Computed values

surface step CH2CCH* + O* → CH2CC* + OH* on the (111) face of copper
functional: harmonic transition-state theory on optB88-vdW//rev-vdW-DF2
remark: the same calculation in rev-vdW-DF2 missed its lab check on barriers
log10 of the forward rate constant in s⁻¹ at 200 °C, per site at unit coverages: 5.6
log10 of the forward rate constant in s⁻¹ at 300 °C, per site at unit coverages: 6.9
log10 of the forward rate constant in s⁻¹ at 400 °C, per site at unit coverages: 7.8
log₁₀(k_−1/s⁻¹), reverse step, per site with θ = 1 for each reacting adsorbate, T = 300 °C: 5.5

the reaction cyclo[C(CH3)(O)CHCHCHCH]* → CH3C(O)CHCHCHCH* on Rh(111)
functional: harmonic transition-state theory on RPBE//rev-vdW-DF2
log10 of the rate constant of the forward reaction in s⁻¹ at 200 °C: 6.5
log10 of the rate constant of the forward reaction in s⁻¹ at 300 °C: 7.7
log10 of the rate constant of the forward reaction in s⁻¹ at 400 °C: 8.6
log₁₀ of the backward rate constant k_b (s⁻¹) at 300 °C: 5.1

Si2H6* dissociation to SiH3SiH2* + H* on Cl/Mo(110) with 5.3 Cl atoms/nm², periodic surface cell of 1.12 square nanometres
functional: harmonic transition-state theory on optB88-vdW//rev-vdW-DF2
remark: the same calculation in rev-vdW-DF2 missed its lab check on clean surfaces' barriers; an adsorbate has partly split; it may split as it lands
log10 of the rate constant of the forward reaction in s⁻¹ at 200 °C: 12.3
log10 of the rate constant of the forward reaction in s⁻¹ at 300 °C: 12.4
log10 of the rate constant of the forward reaction in s⁻¹ at 400 °C: 12.6

ligand detachment step Al(N(CH3)3)(a) → Al(a) + N(CH3)3(a) on the W(110) slab
functional: harmonic transition-state theory on rev-vdW-DF2
remark: this method missed its lab check on barriers; the barrier may be too low, as DFT didn't follow the whole path
log10 of the rate constant of the forward reaction in s⁻¹ at 200 °C: 3.0
log10 of the rate constant of the forward reaction in s⁻¹ at 300 °C: 4.8
log10 of the rate constant of the forward reaction in s⁻¹ at 400 °C: 6.0
log₁₀(k_−1/s⁻¹), reverse step, per site with θ = 1 for each reacting adsorbate, T = 300 °C: 7.6

adsorbed Ti(C2H5)Br3 + adsorbed H → adsorbed TiBr3 + adsorbed C2H6 on Al-terminated Al3Ti(110)
functional: harmonic transition-state theory on rev-vdW-DF2
remark: this method missed its lab check on barriers
log10 of the forward rate constant in s⁻¹ at 200 °C, per site at unit coverages: 4.7
log10 of the forward rate constant in s⁻¹ at 300 °C, per site at unit coverages: 6.2
log10 of the forward rate constant in s⁻¹ at 400 °C, per site at unit coverages: 7.4

reaction Mo(N(CH3)2)4* → Mo(CH3NCH2)(N(CH3)2)3* + H* on Si-terminated hexagonal MoSi2(10-11)
functional: harmonic transition-state theory on RPBE//rev-vdW-DF2
remark: the barrier may be too low, as DFT didn't follow the whole path; the reactant is unbound in this method, so this means little
log10 of the rate constant of the forward reaction in s⁻¹ at 200 °C: 8.9
log10 of the rate constant of the forward reaction in s⁻¹ at 300 °C: 10.0
log10 of the rate constant of the forward reaction in s⁻¹ at 400 °C: 10.7

H atom transfer from adsorbed SiH2Cl2 to the Si-terminated C54-TiSi2(111) surface, leaving SiHCl2*
functional: harmonic transition-state theory on r²SCAN+rVV10//rev-vdW-DF2
remark: the same calculation in rev-vdW-DF2 missed its lab check on barriers; no saddle, as the path falls straight to the products
log10 of the rate constant of the forward reaction in s⁻¹ at 200 °C: 12.7
log10 of the rate constant of the forward reaction in s⁻¹ at 300 °C: 12.7
log10 of the rate constant of the forward reaction in s⁻¹ at 400 °C: 12.6
log₁₀(k_−1/s⁻¹), reverse step, per site with θ = 1 for each reacting adsorbate, T = 300 °C: 8.7
base-10 logarithm of the reactive sticking coefficient at 300 °C: -0.1

the reaction AlH(N(CH3)3)* → Al(N(CH3)3)* + H* on Ru(0001)
functional: harmonic transition-state theory on optB88-vdW//rev-vdW-DF2
remark: the same calculation in rev-vdW-DF2 missed its lab check on barriers
log10 of the rate constant of the forward reaction in s⁻¹ at 200 °C: 12.8
log10 of the rate constant of the forward reaction in s⁻¹ at 300 °C: 12.9
log10 of the rate constant of the forward reaction in s⁻¹ at 400 °C: 13.0
log₁₀(k_−1/s⁻¹), reverse step, per site with θ = 1 for each reacting adsorbate, T = 300 °C: 12.6

Mo(NH3)Cl5* dissociation to Mo(NH3)Cl4* and Cl* on the Mo/N termination of β-Mo2N(001)
functional: harmonic transition-state theory on RPBE//rev-vdW-DF2
remark: further bonds break past the saddle
log10 of the rate constant of the forward reaction in s⁻¹ at 200 °C: 3.2
log10 of the rate constant of the forward reaction in s⁻¹ at 300 °C: 4.8
log10 of the rate constant of the forward reaction in s⁻¹ at 400 °C: 6.0
log₁₀(k_−1/s⁻¹), reverse step, per site with θ = 1 for each reacting adsorbate, T = 300 °C: -16.1

reaction CuCl* → Cu* + Cl* on Al-terminated θ-CuAl2(001) precovered with 15.7 Al per nm², periodic surface cell of 1.46 square nanometres
functional: harmonic transition-state theory on r²SCAN+rVV10//rev-vdW-DF2
remark: the same calculation in rev-vdW-DF2 missed its lab check on clean surfaces' barriers; the surface itself rearranges; an adsorbed state may be short-lived; it may split as it lands
log10 of the rate constant of the forward reaction in s⁻¹ at 200 °C: 12.3
log10 of the rate constant of the forward reaction in s⁻¹ at 300 °C: 12.3
log10 of the rate constant of the forward reaction in s⁻¹ at 400 °C: 12.3

cleavage of hydrogen from surface-bound CHNH2, with CHNH and H both staying adsorbed, on tetragonal WSi2(112) terminated by silicon
functional: harmonic transition-state theory on r²SCAN+rVV10//rev-vdW-DF2
remark: the same calculation in rev-vdW-DF2 missed its lab check on barriers; the surface itself rearranges
log10 of the rate constant of the forward reaction in s⁻¹ at 200 °C: 5.4
log10 of the rate constant of the forward reaction in s⁻¹ at 300 °C: 6.9
log10 of the rate constant of the forward reaction in s⁻¹ at 400 °C: 7.9

AlCl3* + ScCl3* → AlCl4* + ScCl2* step on the (111) surface of Al3Sc with mixed Al/Sc termination
functional: harmonic transition-state theory on optB88-vdW//rev-vdW-DF2
remark: the same calculation in rev-vdW-DF2 missed its lab check on barriers; only an estimate, as no saddle converged; further bonds break past the saddle
log10 of the forward rate constant in s⁻¹ at 200 °C, per site at unit coverages: -0.6
log10 of the forward rate constant in s⁻¹ at 300 °C, per site at unit coverages: 1.8
log10 of the forward rate constant in s⁻¹ at 400 °C, per site at unit coverages: 3.5

decomposition of adsorbed CH3N(C)CH2CH2N to adsorbed CH3NCH2CH2N and adsorbed atomic carbon on Al/Ni-terminated NiAl(110)
functional: harmonic transition-state theory on rev-vdW-DF2
remark: this method missed its lab check on barriers
log10 of the rate constant of the forward reaction in s⁻¹ at 200 °C: 0.7
log10 of the rate constant of the forward reaction in s⁻¹ at 300 °C: 2.8
log10 of the rate constant of the forward reaction in s⁻¹ at 400 °C: 4.3
log₁₀(k_−1/s⁻¹), reverse step, per site with θ = 1 for each reacting adsorbate, T = 300 °C: 3.9

the reaction CH3C(O)CHCCHCH* → CH3C(O)CHCCHC* + H* on Ir(111)
functional: harmonic transition-state theory on optB88-vdW//rev-vdW-DF2
remark: the same calculation in rev-vdW-DF2 missed its lab check on barriers
log10 of the rate constant of the forward reaction in s⁻¹ at 200 °C: 7.8
log10 of the rate constant of the forward reaction in s⁻¹ at 300 °C: 8.7
log10 of the rate constant of the forward reaction in s⁻¹ at 400 °C: 9.4
log₁₀(k_−1/s⁻¹), reverse step, per site with θ = 1 for each reacting adsorbate, T = 300 °C: 8.6

decomposition of adsorbed cyclo[CH2CH2CHCHCH] to adsorbed cyclopentadiene and an adsorbed hydrogen atom on the Ni/Si-terminated (111) face of NiSi
functional: harmonic transition-state theory on r²SCAN+rVV10//rev-vdW-DF2
remark: the same calculation in rev-vdW-DF2 missed its lab check on barriers
log10 of the rate constant of the forward reaction in s⁻¹ at 200 °C: 0.0
log10 of the rate constant of the forward reaction in s⁻¹ at 300 °C: 2.2
log10 of the rate constant of the forward reaction in s⁻¹ at 400 °C: 3.8
log₁₀(k_−1/s⁻¹), reverse step, per site with θ = 1 for each reacting adsorbate, T = 300 °C: 4.1

NHN* → N2* + H* on the N-terminated ε-TaN(10-11) surface
functional: harmonic transition-state theory on rev-vdW-DF2
remark: this method missed its lab check on barriers
log10 of the rate constant of the forward reaction in s⁻¹ at 200 °C: 0.4
log10 of the rate constant of the forward reaction in s⁻¹ at 300 °C: 2.6
log10 of the rate constant of the forward reaction in s⁻¹ at 400 °C: 4.1
log₁₀(k_−1/s⁻¹), reverse step, per site with θ = 1 for each reacting adsorbate, T = 300 °C: -1.5

reaction Sc(Me-amd)* → Sc(CH3NC(CH3)NCH2)* + H* on Sc/Si-terminated ScSi(010) (axes c < a < b), Me-amd: N,N'-dimethylacetamidinate
functional: harmonic transition-state theory on optB88-vdW//rev-vdW-DF2
remark: the same calculation in rev-vdW-DF2 missed its lab check on barriers; the program warned about an electronic state; the barrier may be too low, as DFT didn't follow the whole path
log10 of the rate constant of the forward reaction in s⁻¹ at 200 °C: 3.6
log10 of the rate constant of the forward reaction in s⁻¹ at 300 °C: 5.2
log10 of the rate constant of the forward reaction in s⁻¹ at 400 °C: 6.3

the reaction SiI4* → SiI3* + I* on Si-terminated TaSi2(10-12)
functional: harmonic transition-state theory on optB88-vdW//rev-vdW-DF2
remark: the same calculation in rev-vdW-DF2 missed its lab check on barriers; it probably has a faster way to split
log10 of the rate constant of the forward reaction in s⁻¹ at 200 °C: 12.2
log10 of the rate constant of the forward reaction in s⁻¹ at 300 °C: 12.3
log10 of the rate constant of the forward reaction in s⁻¹ at 400 °C: 12.3
base-10 logarithm of the reactive sticking coefficient at 300 °C: 0.0

CH3OH(a) → CH3(a) + OH(a) on the cobalt (0001) surface
functional: harmonic transition-state theory on optB88-vdW//rev-vdW-DF2
remark: the same calculation in rev-vdW-DF2 missed its lab check on barriers; the path may rise further; a lower path, on which other bonds change too, may exist; only an estimate, as no saddle converged
log10 of the rate constant of the forward reaction in s⁻¹ at 200 °C: 2.1
log10 of the rate constant of the forward reaction in s⁻¹ at 300 °C: 3.7
log10 of the rate constant of the forward reaction in s⁻¹ at 400 °C: 4.9
log₁₀(k_−1/s⁻¹), reverse step, per site with θ = 1 for each reacting adsorbate, T = 300 °C: -4.0
base-10 logarithm of the reactive sticking coefficient at 300 °C: -7.2

reaction Al(Me-amd)(CH3)2* → Al(Me-amd)(CH3)* + CH3* on Ni(111), Me-amd: N,N'-dimethylacetamidinate
functional: harmonic transition-state theory on r²SCAN+rVV10//rev-vdW-DF2
remark: the same calculation in rev-vdW-DF2 missed its lab check on barriers
log10 of the rate constant of the forward reaction in s⁻¹ at 200 °C: 12.6
log10 of the rate constant of the forward reaction in s⁻¹ at 300 °C: 12.6
log10 of the rate constant of the forward reaction in s⁻¹ at 400 °C: 12.6
log₁₀(k_−1/s⁻¹), reverse step, per site with θ = 1 for each reacting adsorbate, T = 300 °C: 8.8
base-10 logarithm of the reactive sticking coefficient at 300 °C: 0.0

the reaction Ti(N(CH3)2)2(NH2)* → Ti(N(CH3)2)2* + NH2* on N/Ti-terminated TiN(100)
functional: harmonic transition-state theory on optB88-vdW//rev-vdW-DF2
remark: the same calculation in rev-vdW-DF2 missed its lab check on barriers
log10 of the rate constant of the forward reaction in s⁻¹ at 200 °C: -2.5
log10 of the rate constant of the forward reaction in s⁻¹ at 300 °C: 0.0
log10 of the rate constant of the forward reaction in s⁻¹ at 400 °C: 1.8
log₁₀(k_−1/s⁻¹), reverse step, per site with θ = 1 for each reacting adsorbate, T = 300 °C: 8.4

bromine transfer from adsorbed CH3Br to the Si-terminated TiSi(210) surface (b < c < a setting) to form adsorbed CH3
functional: harmonic transition-state theory on r²SCAN+rVV10//rev-vdW-DF2
remark: the same calculation in rev-vdW-DF2 missed its lab check on barriers
log10 of the rate constant of the forward reaction in s⁻¹ at 200 °C: 3.7
log10 of the rate constant of the forward reaction in s⁻¹ at 300 °C: 5.2
log10 of the rate constant of the forward reaction in s⁻¹ at 400 °C: 6.3
log₁₀(k_−1/s⁻¹), reverse step, per site with θ = 1 for each reacting adsorbate, T = 300 °C: -4.4
base-10 logarithm of the reactive sticking coefficient at 300 °C: -3.0

scission of Si2Cl6* into SiCl2SiCl3* and Cl* on the (011) face of IrSi terminated by Si (axes b < a < c)
functional: harmonic transition-state theory on r²SCAN+rVV10//rev-vdW-DF2
remark: the same calculation in rev-vdW-DF2 missed its lab check on barriers
log10 of the rate constant of the forward reaction in s⁻¹ at 200 °C: 4.5
log10 of the rate constant of the forward reaction in s⁻¹ at 300 °C: 5.9
log10 of the rate constant of the forward reaction in s⁻¹ at 400 °C: 6.8
log₁₀(k_−1/s⁻¹), reverse step, per site with θ = 1 for each reacting adsorbate, T = 300 °C: -12.5
base-10 logarithm of the reactive sticking coefficient at 300 °C: -5.7